Calculated properties

1. Sr₂ZnS₃ (space group Pnma, no. 62): r²SCAN B/G 1.66, longitudinal wave velocity 4.90 km s⁻¹, transverse sound velocity 2.83 km s⁻¹, mean sound speed 3.14 km s⁻¹, Debye temperature θD 326 K, minimum lattice thermal conductivity 0.71 W/m-K
2. La₃AsN (space group C2/m, no. 12): r²SCAN+rVV10 (remark: metallic, and in good metals electrons carry most of the heat) B/G 2.04, longitudinal wave velocity 3.79 km s⁻¹, transverse sound velocity 2.06 km s⁻¹, mean sound speed 2.30 km s⁻¹, Debye temperature θD 226 K, minimum lattice thermal conductivity 0.48 W/m-K
3. AuScS₂ (space group R-3m, no. 166): r²SCAN B/G 3.82, longitudinal wave velocity 4.14 km s⁻¹, transverse sound velocity 1.82 km s⁻¹, mean sound speed 2.06 km s⁻¹, Debye temperature θD 216 K, minimum lattice thermal conductivity 0.54 W/m-K
4. SrCa₂Ag₂Sn₂ (space group R-3m, no. 166): r²SCAN (remark: metallic, and in good metals electrons carry most of the heat) B/G 1.50, longitudinal wave velocity 3.83 km s⁻¹, transverse sound velocity 2.28 km s⁻¹, mean sound speed 2.52 km s⁻¹, Debye temperature θD 245 K, minimum lattice thermal conductivity 0.50 W/m-K
5. Ba₂Ir₃As₄ (space group Fmmm, no. 69): r²SCAN (remark: metallic, and in good metals electrons carry most of the heat) B/G 2.20, longitudinal wave velocity 3.01 km s⁻¹, transverse sound velocity 1.60 km s⁻¹, mean sound speed 1.79 km s⁻¹, Debye temperature θD 185 K, minimum lattice thermal conductivity 0.42 W/m-K
6. CdS (space group R3m, no. 160): r²SCAN+rVV10 B/G 3.94, longitudinal wave velocity 4.20 km s⁻¹, transverse sound velocity 1.83 km s⁻¹, mean sound speed 2.06 km s⁻¹, Debye temperature θD 210 K, minimum lattice thermal conductivity 0.51 W/m-K; vs experiment: CdS (P63mc): longitudinal speed of sound = 4.47 km/s, transverse speed of sound = 1.8 km/s (300 K); CdS (wurtzite, P63mc): Debye temperature = 215 K (calorimetric, low-temperature limit)
7. Pd₅AuZn₄ (space group P4/mmm, no. 123): r²SCAN (remark: metallic, and in good metals electrons carry most of the heat) B/G 3.06, longitudinal wave velocity 4.51 km s⁻¹, transverse sound velocity 2.15 km s⁻¹, mean sound speed 2.42 km s⁻¹, Debye temperature θD 296 K, minimum lattice thermal conductivity 0.83 W/m-K
8. Pt₂SnO₆ (space group C2/m, no. 12): r²SCAN+rVV10 B/G 1.61, longitudinal wave velocity 4.29 km s⁻¹, transverse sound velocity 2.50 km s⁻¹, mean sound speed 2.78 km s⁻¹, Debye temperature θD 361 K, minimum lattice thermal conductivity 0.99 W/m-K
9. Ti₂Pd₂Sn (space group R-3m, no. 166): r²SCAN (remark: metallic, and in good metals electrons carry most of the heat) B/G 4.10, longitudinal wave velocity 4.77 km s⁻¹, transverse sound velocity 2.05 km s⁻¹, mean sound speed 2.31 km s⁻¹, Debye temperature θD 270 K, minimum lattice thermal conductivity 0.76 W/m-K
10. BiCuOS (space group C222₁, no. 20): r²SCAN B/G 4.21, longitudinal wave velocity 3.33 km s⁻¹, transverse sound velocity 1.42 km s⁻¹, mean sound speed 1.60 km s⁻¹, Debye temperature θD 178 K, minimum lattice thermal conductivity 0.48 W/m-K
11. Co₆ZnP₄ (space group P-6m2, no. 187): r²SCAN (remark: metallic, and in good metals electrons carry most of the heat) B/G 2.66, longitudinal wave velocity 6.66 km s⁻¹, transverse sound velocity 3.33 km s⁻¹, mean sound speed 3.74 km s⁻¹, Debye temperature θD 500 K, minimum lattice thermal conductivity 1.5 W/m-K
12. ScCoRhIn (space group F-43m): r²SCAN (remark: metallic, and in good metals electrons carry most of the heat) B/G 2.00, longitudinal wave velocity 5.12 km s⁻¹, transverse sound velocity 2.80 km s⁻¹, mean sound speed 3.13 km s⁻¹, Debye temperature θD 370 K, minimum lattice thermal conductivity 0.94 W/m-K